Q: What does r2SCAN meta-GGA give for a Zn atom (bonded to 6 O; 2.72 Å from the defect) at interstitial H (charge +1; as a hydroxyl; nearest metals Zn at 2.5 Å, In at 2.6 Å, Zn at 2.7 Å, Ga at 2.9 Å and Zn at 2.9 Å) in a-In–Ga–Zn–O with cation ratio In:Ga:Zn = 2:1:1 (remark: such values missed their lab check; a learned potential made the glass; includes a lasting rearrangement of the glass)?
A: The ⁶⁷Zn quadrupole coupling C_Q (eQV_zz/h) is -10.1 MHz and the EFG asymmetry parameter η is 0.63.

Task: estimate the result of a mean-field microkinetic model on r2SCAN+rVV10//rev-vdW-DF2 (worse than guessing on published processes) for thermal ALD of CuAl on Al/Cu-terminated η2-CuAl(001) (axes b < c < a) from [Cu(iPr-amd)]2, then AlI3, then H2 (doses: 10 Pa for 2 s then 100 Pa for 10 s then 100 Pa for 10 s, with 5 s purges, iPr-amd: N,N'-diisopropylacetamidinate) (remark: this model missed its lab check; growth from the precursor alone may be false; the precursor already loosens a ligand as it lands; the model has no sink for the precursor's carbon, so any that stays limits growth; no growth of CuAl; that may be false, as this functional puts deposition too far uphill; not yet steady).
Answer: net Al growth per cycle at 100 °C 0.00 atoms/nm² and net Cu growth per cycle at 100 °C 0.031 atoms/nm²

Task: estimate the r2SCAN meta-GGA result for a Ga atom (bonded to 4 O; 3.78 Å from the defect) at an O vacancy (charge 0; the missing O was bonded to 1 Ga and 2 Zn; nearest metals Ga at 1.4 Å, Zn at 1.5 Å, Zn at 1.8 Å, Ga at 3.3 Å and Ga at 3.4 Å) in amorphous Ga-Zn mixed oxide with a molar Ga-to-Zn ratio of 1:1 (remark: such values missed their lab check; a learned potential made the glass).
Answer: C_Q (e²qQ/h) of ⁷¹Ga -16.4 MHz and EFG asymmetry parameter η 0.21

Q: What does PBEsol on r2SCAN+rVV10 geometries give for a shorted capacitor of polar (Pca21) Hf0.5Zr0.5O2 (001) between Ti-ended TiB2(0001) electrodes (8 cation planes thick, ordered alloy, AlB2-type TiB2 strained to fit the film, abrupt single-domain model, polarization counted from cubic fluorite, polarized from bottom to top, with one O moved from the film's outermost layer into the electrode at the top interface, one per 79 Å², neutral cell) (remark: the same calculation in r2SCAN+rVV10 missed its lab check; includes a change in the film far from the defect)?
A: The energy cost of moving the O atom from the film into the electrode is 6.31 eV.

Task: estimate the PBEsol ΔSCF on r2SCAN+rVV10 geometries result for a surface Hf atom (bonded to 4 F and 4 O; 2.2 Å below the adsorbate-free surface's top heavy atom) beside intact adsorbed W(CO)6 on fluorinated (-111) surface of monoclinic HfO2 with 18.3 F atoms per nm² (adsorbate coverage of 0.76 per nm²) (remark: its lab check passed, but had no case like this; the surface is metastable, as it has a lower form; a bond of the surface opens; less sure, as electrons probably drifted into a level that the hole pulls down; less sure for a transition metal in a compound).
Answer: Hf 4f7/2 binding energy shift relative to the substrate peak 0.96 eV

Q: What does DD-r2SCAN give for the Sn_Ga-Vac_Ga associate in zinc blende AsGa (No. 216) (total magnetic moment 2 μB for q = 0 and 1 μB for q = -1) (remark: such values missed their lab check)?
A: The vertical transition energy for radiative electron capture, initial charge state 0 is 0.88 eV, the vertical optical ionization energy, electron to the conduction band, initial charge state -1 is 1.13 eV, the vertical optical emission energy, defect to valence band, charge -1 before capture is 0.22 eV and the vertical photoionization energy for hole emission from charge state 0 is 0.47 eV.

Q: What does r2SCAN+rVV10 give for antipolar orthorhombic (Pbca) Hf0.5Zr0.5O2 with Ca on 3.12% of the cation sites and Ta on 6.25% of the cation sites (stress-free, one quasi-random Zr15Hf14Ta2CaO64 cell)?
A: The average Bader charge per Ta atom is 3.04 e, the average Bader charge per Hf atom is 2.73 e, the average Bader charge per Zr atom is 2.69 e, the average Bader charge per Ca atom is 1.58 e and the average Bader charge per O atom is -1.35 e.

Q: What does optB88-vdW//rev-vdW-DF2 give for SiH2I2(a) → SiH2I(a) + I(a) on Ti5Si3(0001)-Si/Ti (remark: not checked against measurements; the program warned about an electronic state; an adsorbate has partly split)?
A: The ΔE_rxn (species adsorbed separately) is -1.68 eV.

Task: estimate the r2SCAN ΔSCF on r2SCAN+rVV10 geometries result for a Cl atom (in Cl3Ge; bonded to Ge) of reacted GeCl4 (split into Cl3Ge (on O and Zr) and Cl (on Zr)) on bare (-111) surface of monoclinic ZrO2 (adsorbate coverage of 0.75 per nm²) (remark: not checked against measurements; other products may be lower).
Answer: chemical shift ΔEb of the chlorine 2p3/2 binding energy relative to chlorine bonded to germanium in GeCl4 vapour -1.04 eV, Cl 2p3/2 CLS in the initial-state approximation, relative to Cl bonded to Ge in isolated GeCl4 molecules 0.06 eV and core-hole screening part of the Cl 2p3/2 CLS relative to Cl bonded to Ge in an isolated GeCl4 molecule -1.10 eV

Task: estimate the RPBE on r2SCAN geometries result for an Bi atom occupying an Ta site in amorphous Ta40W35Si25 (mean of the per-site values) (remark: not checked against measurements; a learned potential made the glass; only 2 sites gave a value).
Answer: energy of substitution with Bi and Ta chemical potentials taken from the bulk elements 3.37 eV

Task: estimate the PBE0-D3(BJ)/SMD//B3LYP-D4 result for the aqueous cleavage of the Si-N bond of the silicon oxynitride cluster model Si(OSiH3)(NH2)2-NHSiH3 by F⁻ with NH4⁺ (reactants plus 3 explicit H2O, preformed etchant complex conc. 1 M, associative mechanism) (remark: this method missed its lab check).
Answer: complexation free energy at 25 °C (reactant complex minus separated reactants) 12.3 kJ/mol, ΔG‡(TS1) vs. separated reactants (Si–F formation, 25 °C) 44.2 kJ/mol, ΔG for forming the first intermediate, an adduct, from the separate reactants at 25 °C 22.7 kJ/mol, G(TS2) − G(separated reactants) for H transfer at 25 °C 39.9 kJ/mol, Gibbs free energy change from the separated reactants to the second intermediate, an adduct, at 25 °C 23.2 kJ/mol and ΔG‡ for Si-N bond cleavage via TS3 measured from the separated reactants at 25 °C 32.9 kJ/mol

Q: What does RPBE//rev-vdW-DF2 give for the surface step Ti(CH3)Cl3* + AlH3* → Ti(CH3)Cl2* + AlH3Cl* on the aluminum-terminated (110) face of Al3Ti (remark: this method puts whole depositions too far uphill)?
A: The ΔE_rxn (species adsorbed separately) is 0.14 eV.

Q: What does r2SCAN meta-GGA give for an H atom (of a hydroxyl; nearest O at 0.963 and 2.13 Å; its O has Ga at 2.03 Å (which has 5 O), In at 2.22 Å (6 O), In at 2.23 Å (5 O)) at interstitial H (charge +1; as a hydroxyl; nearest metals Zn at 2.4 Å, Ga at 2.5 Å, Ga at 2.5 Å, In at 2.7 Å and In at 2.8 Å) in a-In–Ga–Zn–O with cation ratio In:Ga:Zn = 1:4:1 (remark: such values missed their lab check, which had only other elements; a learned potential made the glass)?
A: The ²H quadrupolar coupling constant (C_Q) is 0.303 MHz and the EFG asymmetry parameter η is 0.03.

Task: estimate the DFT (PBEsol) result for Nb3 cluster on Rh(111) (minimum-energy surface-parallel geometry).
Answer: smallest Nb-Nb separation within the cluster 3.12 angstrom, distance to the nearest surface Rh atom 2.31 angstrom, cluster net charge from Bader analysis 2.38 e, Hirshfeld net spin population N↑ − N↓ of the cluster 0.0 μB and adhesion energy of the cluster to the support, without cluster relaxation energy (positive = attractive) 17.26 eV

Q: What does r2SCAN+rVV10 give for the band of the Si-O stretch of OH bonded to Si (mixed with the bend of OH bonded to Si; motion of the slab's own bonds; the lower in wavenumber of 2 such; 2 modes per cell) at the reacting site before the step O-MoOCl3* + NH3 → O-MoOCl2(NH2)* + HCl (earlier: MoOCl4 binds at O-H and loses Cl as HCl) on α-cristobalite SiO2(101) surface with 4.9 single silanol groups per nm² (A_cell = 1.6 nm²) (remark: such values missed their lab check in r2SCAN+rVV10; less sure, as it couples to atoms that were held)?
A: The harmonic vibrational frequency of the band's lowest mode is 881 cm-1, the highest harmonic frequency in the band is 900 cm-1, the harmonic infrared absorption frequency for surface-normal polarisation is 893 cm-1 and the harmonic vibrational frequency (E ∥ surface) is 888 cm-1.

Q: What does HSE06 hybrid DFT give for the Si_B-Vac_N associate in c-BN (charge 0, spin 1, about C3v symmetry, nucleus: Si with 3 N at 1.85 Å and 3 B at 2.18 Å, part of the defect and with the most spin) (remark: the isotropic part lacks core polarization)?
A: The ²⁹Si A-tensor principal component of least magnitude is 44.6 MHz, the median-magnitude eigenvalue of A(²⁹Si) is 44.6 MHz and the ²⁹Si principal hyperfine coupling constant of largest magnitude is 83.9 MHz.